Simulation summary

crystal, functional, thermodynamically stable charge state with the Fermi level at mid-gap [e], most positive stable charge state [e], "stable charge state, min. [e]"
freestanding monolayer h-BN with O substituted at the B site, HSE06, 0.00, 1, -1
Fe_W defect in a free-standing 2H-WS₂ monolayer, dielectric-dependent range-separated hybrid r²SCAN, 0.00, 1, -2